Relaxed structures from a DFT study of an N vacancy near the interface of SiO2 on GaN(1-100)

They can include metastable forms and reference structures, such as a clean host or a free molecule. Learned potentials proposed many of the starting structures, and made any amorphous part.

A periodic cell (Ga80H4N79O70Si35, charge -1), relaxed in r2SCAN:
268
Lattice="12.7344 0 0 0 10.3688 0 -0.7418 0.9081 25.2844" pbc="T T T"
N 10.893 4.683 0.405
Ga 10.908 2.708 0.587
N 4.582 4.824 0.62
Ga 1.396 8.019 0.612
N 10.854 9.868 0.643
N 1.471 10.01 0.596
Ga 1.411 2.772 0.681
N 7.708 4.59 0.686
N 1.404 4.725 0.658
Ga 10.934 7.914 0.659
Ga 7.742 7.997 0.702
Ga 4.601 2.864 0.797
Ga 4.555 8.043 0.819
N 4.63 9.996 0.827
Ga 7.733 2.678 0.939
N 7.7 9.968 0.9
Ga 12.525 0.211 1.498
Ga 9.334 5.341 1.543
Ga 12.487 5.394 1.466
N 12.515 2.16 1.554
Ga 2.975 5.457 1.594
N 9.344 7.289 1.628
N 12.552 7.347 1.584
Ga 9.35 0.189 1.726
Ga 2.992 0.26 1.696
N 9.405 2.132 1.709
N 2.992 2.209 1.668
Ga 6.173 5.405 1.666
N 6.165 7.349 1.692
N 2.923 7.399 1.676
Ga 6.153 0.249 1.844
N 6.116 2.189 1.832
N 12.509 4.745 3.327
Ga 12.515 2.781 3.403
N 9.341 4.747 3.401
N 2.986 4.783 3.419
Ga 12.535 7.97 3.429
N 12.533 9.931 3.364
Ga 2.977 2.828 3.492
Ga 9.372 2.796 3.509
N 6.157 4.782 3.506
Ga 9.356 7.942 3.477
Ga 2.942 7.996 3.515
Ga 6.162 7.976 3.538
N 9.35 9.898 3.519
N 2.977 9.951 3.494
Ga 6.154 2.833 3.613
N 6.153 9.927 3.612
N 1.372 2.154 4.336
Ga 1.355 5.392 4.326
Ga 10.951 5.383 4.332
Ga 1.357 0.199 4.373
Ga 10.968 0.173 4.383
N 10.956 2.129 4.37
N 7.78 2.168 4.446
Ga 4.543 5.419 4.421
Ga 7.779 5.398 4.409
N 1.356 7.34 4.412
N 7.768 7.343 4.428
N 10.964 7.329 4.386
N 4.542 7.365 4.433
Ga 4.543 0.227 4.465
Ga 7.776 0.207 4.46
N 4.541 2.183 4.457
N 1.398 4.737 6.139
N 10.915 4.734 6.147
Ga 1.374 2.784 6.175
Ga 10.943 2.781 6.196
N 1.384 9.888 6.2
N 10.946 9.877 6.211
Ga 4.551 2.83 6.28
Ga 7.779 2.82 6.277
N 4.555 4.784 6.263
N 7.774 4.774 6.255
Ga 1.354 7.925 6.277
Ga 10.98 7.915 6.26
Ga 4.541 8.002 6.28
Ga 7.769 7.994 6.27
N 7.764 9.948 6.279
N 4.549 9.954 6.277
N -0.206 2.054 7.018
N 2.949 2.177 7.142
Ga -0.201 10.525 7.122
N 6.168 2.192 7.161
N 9.369 2.178 7.176
Ga -0.207 5.143 7.237
Ga 2.919 5.411 7.167
Ga 6.169 5.425 7.164
Ga 9.397 5.401 7.178
N 2.959 7.365 7.22
N 6.151 7.377 7.172
N 9.365 7.353 7.171
Ga 2.939 10.589 7.16
Ga 6.155 10.604 7.163
Ga 9.38 10.588 7.154
N -0.194 7.224 7.26
Ga -0.215 2.973 8.759
Ga 2.919 2.878 8.96
Ga 6.171 2.865 8.986
Ga 9.396 2.877 9.013
N 2.831 4.835 9.018
N 6.174 4.817 9.009
N 9.484 4.828 9.04
Ga 6.144 8.025 9.012
Ga 9.376 8.038 8.995
N -0.201 9.957 8.97
N 2.948 9.991 8.994
N 6.148 9.981 8.988
N 9.365 10 8.99
Ga -0.179 8.008 9.079
Ga 2.947 8.037 9.075
N 1.314 2.239 9.821
N 4.553 2.221 9.845
N 7.763 2.249 9.93
N 11 2.262 9.898
Ga 7.83 5.43 9.928
Ga 4.503 5.461 9.871
N 7.767 7.382 9.863
Ga 1.355 10.627 9.916
Ga 4.543 10.625 9.893
Ga 7.75 10.658 9.861
Ga 10.976 10.657 9.887
Ga 1.103 5.539 10.027
N 4.551 7.411 9.984
N 10.928 7.458 9.982
Ga 11.177 5.503 10.055
N 1.42 7.48 10.131
Ga 1.365 2.915 11.611
Ga 4.549 2.883 11.642
Ga 7.779 8.066 11.643
Ga 10.964 2.898 11.747
N 4.559 4.838 11.678
N 4.53 9.993 11.717
N 7.727 10.014 11.664
N 10.957 10.018 11.724
Ga 7.728 2.875 11.787
N 7.794 4.815 11.792
N 1.371 4.863 11.816
Ga 4.573 8.058 11.842
Ga 10.954 8.068 11.791
N 1.378 9.999 11.762
N 10.902 4.83 11.901
Ga 1.409 8.076 12.034
N 2.949 2.27 12.504
N -0.156 2.203 12.624
N 9.35 2.19 12.613
Ga 6.151 5.412 12.63
N 6.252 7.371 12.615
Ga 6.136 10.582 12.645
Ga 9.328 10.632 12.579
N 6.099 2.177 12.69
Ga 2.995 5.447 12.68
N 9.318 7.467 12.67
Ga -0.203 10.607 12.702
Ga 2.961 10.662 12.705
Ga -0.214 5.401 12.828
Ga 9.333 5.477 12.83
N -0.245 7.371 12.936
N 3.108 7.412 13.128
H 9.386 2.479 13.593
Si 2.918 2.893 14.153
O 6.009 4.443 14.169
O 2.95 4.48 14.191
O 6.085 9.583 14.18
O 9.164 9.834 14.187
H 2.9 10.319 14.182
Si 0.053 2.797 14.257
Si 5.778 2.869 14.294
O -0.183 4.375 14.341
Si 6.371 8.011 14.256
Si 9.214 8.237 14.265
O -0.226 9.67 14.284
Si 12.144 8.131 14.526
O 9.394 5.074 14.619
O 1.531 2.336 14.786
O 4.302 2.361 14.796
Si 3.636 7.521 14.891
O 7.826 7.665 14.911
O 5.216 7.125 14.967
O 10.598 7.814 14.966
O 11.673 1.932 15.055
O 6.723 2.187 15.383
O 3.68 8.957 15.697
O 0.156 7.43 15.774
O 2.85 6.492 15.86
Si 9.331 4.726 16.179
Si 11.354 2.306 16.585
O 10.341 3.528 16.58
O 7.879 4.162 16.593
Si 7.253 2.707 16.811
O 8.217 1.477 17.157
O 0.007 2.754 17.273
O 9.64 5.883 17.263
Si 3.896 9.2 17.297
O 10.765 1.043 17.404
Si 0.091 7.632 17.389
Si 2.782 6.455 17.488
O 0.395 9.212 17.589
O 2.801 10.336 17.677
O 6.216 2.912 18.017
O 1.24 6.632 17.951
O 3.627 7.748 17.986
O 5.291 9.661 18.011
Si 9.35 1.082 18.191
O 3.413 5.133 18.173
O 11.479 7.336 18.216
Si 1.437 10.032 18.495
Si 10.125 6.558 18.638
Si 0.411 2.546 18.818
O 9.04 10.024 18.802
O 0.819 1.014 19.081
O 1.606 3.532 19.128
O 8.926 7.512 19.15
O 9.395 2.236 19.33
Si 3.086 4.047 19.341
O 4.104 2.802 19.365
Si 5.695 2.567 19.495
Si 5.625 9.866 19.611
O 1.819 9.044 19.691
O 11.924 2.958 19.77
Si 8.553 8.908 19.845
O 6.021 1.041 19.869
O 10.443 5.613 19.942
O 6.939 9.004 20.054
Si 10.576 2.393 20.431
O 4.309 9.557 20.529
O 6.357 3.469 20.677
O 3.152 4.667 20.822
Si 2.907 8.775 20.832
O 3.282 7.224 20.871
O 10.89 0.909 20.957
O 8.16 5.344 21.148
O 5.479 5.869 21.222
O 9.423 9.096 21.216
Si 9.759 5.084 21.323
O 10.061 3.496 21.486
Si 6.678 4.81 21.519
Si 3.878 5.903 21.522
O 12.062 8.976 21.769
Si 10.718 9.904 21.792
O 2.067 9.122 22.158
O 10.356 5.76 22.703
Si 0.583 9.27 22.794
O 6.681 4.662 23.141
O 3.472 5.817 23.097
O 0.323 10.859 23.111
O 10.538 10.409 23.308
O 2.639 0.872 23.842
O 8.216 11.024 23.82
O 8.267 6.571 23.927
O 5.435 11.055 23.882
Si 9.874 6.449 24.102
O 5.633 6.808 24.115
Si 6.892 5.828 24.241
O 0.542 8.408 24.155
Si 9.749 1.015 24.288
Si 1.104 1.269 24.262
O 10.094 2.58 24.353
O 0.797 2.833 24.357
Si 4.044 6.622 24.368
O 10.423 7.916 24.364
Si 6.866 1.154 24.544
Si 4.039 1.284 24.502
O 4.087 2.881 24.536
O 3.488 8.105 24.523
H 7.051 8.705 24.478
O 6.957 2.728 24.652
H 0.695 5.972 24.977

A periodic cell (Ga80H4N79O70Si35, charge -4, net moment 1 μB), relaxed in r2SCAN:
268
Lattice="12.7344 0 0 0 10.3688 0 -0.7418 0.9081 25.2844" pbc="T T T"
N 10.88 4.715 0.367
Ga 10.899 2.744 0.586
N 4.566 4.861 0.61
Ga 1.383 8.058 0.617
N 10.838 9.903 0.629
N 1.465 10.05 0.574
Ga 1.397 2.81 0.686
N 7.694 4.623 0.66
N 1.39 4.761 0.651
Ga 10.921 7.945 0.654
Ga 7.725 8.03 0.691
Ga 4.588 2.9 0.811
Ga 4.54 8.076 0.814
N 4.619 10.035 0.808
Ga 7.729 2.715 0.948
N 7.69 10.002 0.883
Ga 12.516 0.248 1.508
Ga 9.324 5.374 1.536
Ga 12.475 5.43 1.476
N 12.504 2.198 1.552
Ga 2.951 5.487 1.615
N 9.325 7.326 1.601
N 12.539 7.389 1.566
Ga 9.34 0.223 1.732
Ga 2.981 0.297 1.703
N 2.976 2.247 1.673
N 9.4 2.165 1.709
Ga 6.157 5.437 1.667
N 2.914 7.434 1.659
N 6.151 7.383 1.672
Ga 6.142 0.279 1.844
N 6.109 2.219 1.824
N 12.492 4.787 3.325
Ga 12.504 2.828 3.422
N 2.949 4.814 3.437
N 9.313 4.775 3.374
Ga 12.522 8.008 3.429
N 12.526 9.972 3.361
Ga 9.37 2.829 3.527
Ga 2.953 2.862 3.518
N 6.131 4.804 3.486
Ga 2.929 8.024 3.511
Ga 6.146 8 3.533
Ga 9.337 7.974 3.465
N 9.342 9.93 3.515
N 2.961 9.982 3.49
Ga 6.14 2.857 3.619
N 6.142 9.95 3.6
Ga 10.921 5.417 4.319
Ga 10.96 0.224 4.389
Ga 1.347 0.255 4.387
N 1.35 2.208 4.375
N 7.769 2.187 4.438
N 10.956 2.172 4.394
Ga 1.315 5.421 4.391
Ga 4.521 5.438 4.421
Ga 7.754 5.418 4.396
N 1.347 7.376 4.396
N 4.53 7.385 4.418
N 7.751 7.365 4.41
N 10.94 7.37 4.36
Ga 4.532 0.245 4.469
Ga 7.764 0.23 4.463
N 4.53 2.198 4.453
N 10.85 4.759 6.104
Ga 1.334 2.848 6.247
Ga 10.953 2.828 6.247
N 1.288 4.795 6.231
N 4.525 4.785 6.247
N 7.725 4.783 6.225
Ga 10.95 8 6.229
N 1.376 9.958 6.205
N 10.942 9.956 6.215
Ga 4.538 2.835 6.286
Ga 7.766 2.834 6.277
Ga 1.357 7.997 6.254
Ga 4.528 8 6.281
Ga 7.749 8 6.264
N 4.547 9.953 6.272
N 7.753 9.954 6.274
N 2.946 2.171 7.147
N 9.35 7.368 7.148
N 6.16 2.185 7.163
N 9.352 2.187 7.173
N 12.518 2.157 7.158
Ga 2.885 5.398 7.173
Ga 6.135 5.413 7.162
Ga 9.346 5.404 7.15
N -0.209 7.402 7.168
N 2.943 7.354 7.198
N 6.137 7.366 7.17
Ga -0.202 10.592 7.167
Ga 2.942 10.587 7.173
Ga 6.147 10.598 7.169
Ga 9.364 10.609 7.155
Ga 12.322 5.387 7.338
Ga 2.968 2.811 8.979
Ga 6.185 2.834 8.995
Ga 9.392 2.844 9.015
Ga -0.061 3.002 9.006
N 2.948 4.761 9.001
N 6.164 4.782 9.004
N 9.332 4.774 8.989
Ga -0.185 7.976 9.04
Ga 6.135 7.997 9.013
Ga 9.365 8.029 8.98
N -0.183 9.934 8.991
N 2.982 9.896 8.986
N 6.157 9.949 8.992
N 9.363 9.988 8.987
Ga 2.932 7.945 9.07
Ga 11.12 5.464 9.693
N 1.467 2.043 9.908
N 4.597 2.154 9.872
N 10.995 2.216 9.91
Ga 1.16 5.236 9.911
Ga 4.535 5.413 9.883
Ga 7.785 5.397 9.923
N 7.76 7.355 9.867
Ga 1.408 10.508 9.938
Ga 4.551 10.565 9.904
Ga 7.755 10.624 9.869
Ga 10.987 10.627 9.889
N 7.767 2.204 9.951
N 4.555 7.363 10.001
N 10.918 7.444 9.953
N 1.382 7.303 10.074
Ga 1.408 2.84 11.625
Ga 7.785 8.027 11.642
Ga 4.565 2.827 11.655
Ga 10.977 2.875 11.719
N 4.583 4.783 11.703
N 4.547 9.939 11.742
N 7.739 9.974 11.682
N 10.967 9.963 11.729
Ga 7.742 2.834 11.794
N 1.412 4.796 11.817
N 7.796 4.775 11.801
N 10.923 4.805 11.765
Ga 10.96 8.007 11.752
N 1.4 9.877 11.782
Ga 4.575 8.001 11.852
Ga 1.404 7.948 11.964
N -0.14 2.13 12.621
N 2.982 2.204 12.556
N 9.368 2.156 12.629
N 6.268 7.328 12.643
Ga 9.352 10.594 12.579
N 6.114 2.13 12.727
Ga -0.215 5.337 12.72
Ga 3.01 5.391 12.691
Ga 6.167 5.365 12.65
N 9.331 7.423 12.665
Ga -0.183 10.528 12.686
Ga 6.149 10.535 12.657
Ga 2.967 10.586 12.717
Ga 9.382 5.432 12.753
N -0.247 7.302 12.917
N 3.152 7.343 13.171
H 9.403 2.449 13.606
Si 0.059 2.758 14.228
Si 2.932 2.846 14.18
O 2.978 4.432 14.222
O 6.014 4.402 14.206
O 6.116 9.545 14.212
O 9.199 9.784 14.194
H 2.894 10.278 14.203
Si 5.777 2.827 14.31
O -0.213 4.331 14.281
Si 6.403 7.972 14.271
Si 9.243 8.185 14.252
O -0.221 9.606 14.291
Si 12.161 8.059 14.491
O 9.406 5.045 14.583
O 1.528 2.318 14.813
O 4.311 2.322 14.857
Si 3.675 7.464 14.892
O 7.86 7.628 14.929
O 5.263 7.102 15.031
O 10.62 7.752 14.97
O 11.689 1.905 15.069
O 6.726 2.159 15.415
O 3.688 8.908 15.71
O 0.182 7.369 15.757
O 2.897 6.448 15.894
Si 9.338 4.726 16.139
Si 11.363 2.315 16.577
O 10.339 3.528 16.577
O 7.887 4.169 16.59
Si 7.259 2.718 16.815
O 8.225 1.496 17.187
O 9.642 5.883 17.237
O -0.004 2.787 17.291
Si 3.915 9.173 17.291
O 10.782 1.059 17.423
Si 0.117 7.597 17.357
Si 2.81 6.438 17.508
O 0.425 9.179 17.56
O 2.827 10.32 17.68
O 6.23 2.933 18.034
O 1.263 6.611 17.96
O 3.643 7.737 18.017
O 5.31 9.642 18.006
Si 9.369 1.113 18.206
O 3.44 5.124 18.215
O 11.504 7.316 18.195
Si 1.45 10.01 18.471
Si 10.136 6.559 18.604
Si 0.419 2.532 18.818
O 9.048 10.064 18.835
O 0.807 0.989 19.043
O 1.641 3.486 19.121
O 8.956 7.541 19.117
O 9.422 2.285 19.327
O 4.13 2.8 19.413
Si 3.1 4.035 19.37
Si 5.722 2.563 19.507
Si 5.639 9.855 19.603
O 1.825 9.038 19.682
O 11.966 2.953 19.811
Si 8.572 8.917 19.846
O 6.045 1.029 19.855
O 10.436 5.618 19.915
O 6.954 8.992 20.05
Si 10.591 2.416 20.444
O 4.319 9.554 20.517
O 6.391 3.447 20.694
O 3.115 4.667 20.845
Si 2.911 8.779 20.828
O 10.868 0.918 20.945
O 3.286 7.228 20.87
O 8.152 5.357 21.111
O 5.458 5.837 21.189
O 9.434 9.091 21.22
Si 9.755 5.114 21.311
O 10.072 3.528 21.485
Si 6.681 4.811 21.516
Si 3.864 5.902 21.534
O 12.07 9.011 21.76
Si 10.717 9.922 21.804
O 2.071 9.152 22.141
O 10.346 5.814 22.667
Si 0.589 9.314 22.793
O 6.686 4.676 23.125
O 3.451 5.837 23.098
O 0.332 10.905 23.085
O 10.532 10.452 23.302
O 2.637 0.925 23.813
O 8.204 11.065 23.796
O 8.251 6.594 23.871
O 5.427 11.113 23.859
Si 9.857 6.485 24.09
O 5.616 6.814 24.056
O 0.542 8.45 24.142
Si 6.884 5.852 24.231
Si 9.735 1.052 24.292
Si 1.102 1.313 24.259
O 10.082 2.616 24.334
O 0.789 2.877 24.342
O 10.391 7.962 24.331
Si 4.032 6.651 24.372
Si 6.859 1.194 24.541
Si 4.03 1.331 24.5
O 4.073 2.929 24.532
O 3.498 8.143 24.496
H 7.006 8.74 24.462
O 6.958 2.768 24.65
H 0.686 6.014 24.972

A periodic cell (Ga80H4N79O70Si35, charge -3), relaxed in r2SCAN:
268
Lattice="12.7344 0 0 0 10.3688 0 -0.7418 0.9081 25.2844" pbc="T T T"
N 10.894 4.73 0.396
Ga 10.908 2.756 0.607
N 4.574 4.868 0.622
Ga 1.392 8.069 0.621
N 10.851 9.916 0.644
N 1.466 10.061 0.596
Ga 1.404 2.821 0.703
N 7.71 4.635 0.681
N 1.397 4.773 0.664
Ga 7.738 8.04 0.695
Ga 10.933 7.959 0.658
Ga 4.593 2.909 0.822
Ga 4.55 8.084 0.811
N 4.624 10.042 0.824
N 7.7 10.012 0.898
Ga 7.738 2.726 0.963
Ga 12.522 0.264 1.522
Ga 12.487 5.447 1.491
N 12.512 2.213 1.574
Ga 9.338 5.386 1.555
Ga 2.963 5.501 1.616
N 9.339 7.336 1.61
N 12.549 7.403 1.578
Ga 9.35 0.236 1.742
Ga 2.987 0.308 1.712
N 9.41 2.18 1.728
N 2.982 2.258 1.689
Ga 6.169 5.449 1.665
N 2.923 7.446 1.663
N 6.161 7.393 1.674
Ga 6.15 0.29 1.849
N 6.115 2.229 1.832
N 12.504 4.809 3.334
Ga 12.51 2.85 3.442
N 2.964 4.83 3.431
N 9.344 4.792 3.396
Ga 12.531 8.025 3.442
N 12.53 9.99 3.373
Ga 9.384 2.845 3.546
Ga 2.956 2.878 3.533
N 6.149 4.815 3.478
Ga 2.939 8.04 3.513
Ga 6.158 8.014 3.534
Ga 9.351 7.985 3.473
N 9.353 9.944 3.523
N 2.964 9.999 3.498
Ga 6.149 2.868 3.623
N 6.149 9.963 3.604
Ga 10.966 0.249 4.405
Ga 1.351 0.278 4.399
N 1.35 2.227 4.39
N 7.776 2.196 4.439
N 10.968 2.196 4.418
Ga 1.333 5.438 4.395
Ga 7.77 5.429 4.395
Ga 10.952 5.428 4.378
Ga 4.541 5.451 4.411
N 1.36 7.397 4.398
N 4.542 7.399 4.412
N 7.761 7.376 4.406
N 10.951 7.386 4.367
Ga 7.772 0.239 4.468
Ga 4.539 0.259 4.473
N 4.537 2.211 4.452
N 1.332 4.804 6.207
N 4.558 4.797 6.219
N 7.749 4.785 6.207
N 10.936 4.787 6.173
Ga 10.955 8.032 6.234
N 1.371 10.005 6.214
N 10.949 9.993 6.223
Ga 7.773 2.838 6.284
Ga 1.331 2.869 6.278
Ga 4.544 2.85 6.288
Ga 10.965 2.86 6.288
Ga 1.371 8.042 6.255
Ga 4.542 8.009 6.281
Ga 7.761 8 6.269
N 4.55 9.961 6.268
N 7.754 9.954 6.269
N 2.954 2.181 7.135
N 9.362 7.36 7.135
N -0.202 7.501 7.147
Ga -0.206 0.265 7.211
N 6.161 2.187 7.157
N 9.348 2.174 7.173
N 12.516 2.222 7.231
Ga 2.917 5.41 7.152
Ga 6.161 5.409 7.157
Ga 9.381 5.394 7.151
N 2.955 7.373 7.187
N 6.148 7.364 7.161
Ga 2.949 10.606 7.174
Ga 6.151 10.6 7.17
Ga 9.363 10.599 7.168
Ga 12.484 5.526 7.483
N 3.078 4.732 8.944
Ga 2.963 2.8 8.975
Ga 6.167 2.824 8.999
Ga 9.339 2.793 9.03
N 9.224 4.716 8.954
N 6.171 4.77 8.986
Ga 6.147 7.991 9.009
Ga 9.39 7.963 8.986
N -0.201 9.927 9.01
N 2.977 9.915 8.979
N 6.149 9.938 8.982
N 9.34 9.919 8.979
Ga -0.216 3.011 9.146
Ga -0.17 7.966 9.051
Ga 2.946 7.97 9.065
Ga 11.025 5.264 9.619
Ga 1.284 5.303 9.654
N 1.434 2.055 9.873
N 4.584 2.141 9.87
Ga 4.577 5.412 9.877
Ga 7.755 5.376 9.935
N 7.762 7.332 9.864
N 10.954 7.328 9.943
Ga 1.393 10.518 9.942
Ga 10.942 10.548 9.915
Ga 4.548 10.56 9.906
Ga 7.746 10.59 9.875
N 10.864 2.084 9.964
N 7.721 2.166 9.961
N 4.565 7.364 9.988
N 1.419 7.357 10.088
Ga 1.372 2.862 11.579
N 1.376 4.826 11.637
Ga 7.78 8.005 11.641
Ga 4.546 2.821 11.651
Ga 10.932 2.835 11.727
N 4.578 4.777 11.689
N 10.896 4.773 11.72
Ga 10.959 7.944 11.739
N 4.534 9.933 11.737
N 7.724 9.95 11.684
N 10.95 9.896 11.745
Ga 7.717 2.803 11.808
N 7.776 4.745 11.806
Ga 4.572 7.998 11.843
N 1.392 9.89 11.784
Ga 1.407 7.963 11.969
N 2.946 2.215 12.523
N -0.166 2.113 12.594
Ga -0.218 5.326 12.63
Ga 2.958 5.392 12.597
N 6.255 7.312 12.628
Ga 9.341 10.56 12.588
N 6.083 2.116 12.738
N 9.333 2.124 12.657
Ga 6.151 5.351 12.659
Ga 9.375 5.404 12.745
N 9.319 7.388 12.653
Ga -0.202 10.511 12.681
Ga 6.135 10.522 12.662
Ga 2.951 10.6 12.713
N -0.242 7.282 12.896
N 3.128 7.339 13.131
H 9.359 2.407 13.637
Si 2.882 2.867 14.143
O 2.885 4.455 14.135
Si 0.032 2.76 14.193
O -0.203 4.339 14.197
O 5.998 4.393 14.211
Si 9.232 8.148 14.244
O 6.103 9.523 14.207
O 9.175 9.746 14.196
H 2.915 10.297 14.2
Si 5.739 2.822 14.322
Si 6.389 7.949 14.261
O -0.228 9.583 14.281
Si 12.156 8.033 14.477
O 9.444 5.028 14.572
O 1.495 2.317 14.786
O 4.253 2.365 14.842
Si 3.65 7.442 14.867
O 7.843 7.587 14.912
O 10.615 7.719 14.95
O 5.236 7.075 14.996
O 11.653 1.939 15.052
O 6.646 2.135 15.449
O 0.178 7.354 15.745
O 3.67 8.884 15.689
O 2.88 6.423 15.87
Si 9.351 4.725 16.133
O 7.898 4.14 16.526
Si 11.376 2.329 16.578
O 10.382 3.569 16.618
Si 7.256 2.71 16.812
O 8.236 1.492 17.16
O 9.591 5.892 17.24
O 0.035 2.758 17.27
Si 0.107 7.579 17.346
Si 3.902 9.153 17.273
O 10.788 1.074 17.421
Si 2.798 6.418 17.486
O 0.408 9.16 17.559
O 2.812 10.296 17.664
O 1.254 6.594 17.946
O 3.637 7.714 17.995
O 5.295 9.631 17.992
O 6.283 2.966 18.069
Si 9.37 1.113 18.195
O 3.426 5.105 18.195
O 11.492 7.292 18.177
Si 1.44 9.989 18.465
Si 10.12 6.553 18.602
Si 0.428 2.512 18.808
O 9.054 10.06 18.823
O 0.804 0.967 19.049
O 1.648 3.458 19.146
O 8.956 7.541 19.135
O 9.407 2.274 19.33
O 4.15 2.808 19.412
Si 3.104 4.028 19.366
Si 5.74 2.569 19.521
Si 5.634 9.855 19.586
O 1.823 9.015 19.675
O 6.049 1.026 19.84
O 11.955 2.948 19.772
Si 8.569 8.926 19.843
O 10.432 5.618 19.919
O 6.95 8.997 20.039
Si 10.59 2.417 20.429
O 4.314 9.564 20.507
O 6.393 3.433 20.735
O 3.124 4.676 20.837
Si 2.911 8.786 20.825
O 3.297 7.239 20.899
O 10.879 0.929 20.953
O 8.159 5.352 21.137
O 5.47 5.836 21.207
O 9.426 9.112 21.224
Si 9.763 5.111 21.317
O 10.088 3.526 21.484
Si 6.688 4.807 21.535
Si 3.873 5.902 21.536
O 12.066 9.02 21.776
Si 10.713 9.934 21.806
O 2.069 9.177 22.137
O 10.351 5.804 22.689
Si 0.591 9.327 22.795
O 3.471 5.828 23.108
O 0.329 10.916 23.105
O 6.695 4.689 23.151
O 10.533 10.46 23.311
O 2.636 0.929 23.837
O 8.214 11.081 23.816
O 8.265 6.61 23.905
O 5.433 11.121 23.881
Si 9.872 6.491 24.101
O 5.629 6.831 24.09
Si 6.897 5.866 24.247
O 0.556 8.466 24.152
Si 9.747 1.067 24.3
Si 1.101 1.322 24.273
O 10.417 7.963 24.349
O 10.094 2.632 24.359
O 0.792 2.886 24.366
Si 4.041 6.653 24.374
Si 4.034 1.339 24.512
O 4.074 2.936 24.547
O 3.498 8.142 24.504
H 7.031 8.756 24.466
Si 6.867 1.206 24.554
O 6.964 2.779 24.669
H 0.689 6.019 24.983
